Computed values

amorphous HfO2 with 6.7 OH per 100 Å² of surface, reaction C4H9S* + H2O → BuSH + OH* at a full inhibitor layer of butanethiol (bound by BuSH + OH* → C4H9S* + H2O; 3.3 per nm²), A = 1.19 nm² per cell | optB88-vdW//r²SCAN+rVV10 (remark: r2SCAN+rVV10 missed its lab check on layers' densities and losses; from a constrained structure, not a true saddle; one patch of a glass that a learned potential made) | surface reaction barrier starting from the adsorbed state 0.77 eV | apparent activation energy relative to the separated reactants 0.17 eV
H-precovered Si(001)-(2×1), reaction site excepted, with one Sb atom as the nearest non-bonded top-layer neighbour of like type, reaction Cl* + H* → HCl(g) (recombinative desorption) at the two atoms of one dimer (Si-Cl and Si-H), no H on Sb, 2.36 nm² surface cell | rev-vdW-DF2//r²SCAN+rVV10 (remark: r2SCAN+rVV10 missed its lab check on barriers; the saddle may be that of another motion) | forward activation energy 2.57 eV | energy barrier of the reverse surface reaction, from adsorbed products 0.05 eV | overall kinetic barrier for reaction and desorption (largest cumulative climb between any state and a later one) 2.82 eV
Si(111), with one Cl on each top Si atom, etch step H(g) → H (on the site's own Si), with the surface's Si-Si (the named bond) parted (the first reaction of H• near the Si-Si back bond of (*Si)2SiCl2; once the site has reacted with 1 Cl2), 1.15 nm² cell | RPBE//r²SCAN+rVV10 (remark: r2SCAN+rVV10 missed its lab check on barriers; an adsorbed atom starts beneath the surface; another bond may react more easily; includes the strain of a crowded layer; semilocal DFT tends to lower or remove radicals' barriers; the path was followed in a higher electronic state) | E(TS) − E(adsorbed state) 0.30 eV | ETS relative to the separated reactants 0.37 eV | overall barrier (largest rise from any state to a later one) 0.37 eV
β-Si3N4(0001) with 6.0 NH2 and 6.0 NH per nm², etch step (*N)2(*NH)SiH + HF(g) → (*N)2(*NH)SiF + H2(g) (HF replacing H), 1.50 nm² cell | HSE06-D3(BJ)//r²SCAN+rVV10 with a ωB97M-V cluster correction (remark: r2SCAN+rVV10 missed its lab check on barriers) | E_act (adsorbed reactants → TS) 1.66 eV | ETS (relative to separated reactants) 1.17 eV | backward activation energy Ea,b (adsorbed products as reference) 2.78 eV